1. hexagonal AlNbTiC in P-6m2, #187, nitrogen dopant on a carbon site (NC), 25% N: r2SCAN DOS within ~0.4 eV of E_F 0.353 states/eV per atom
2. cubic SnCuMg in F-43m, #216, lithium dopant on a magnesium site (LiMg), 1 in 8: LAK DOS within ~0.4 eV of E_F 0.333 states/eV per atom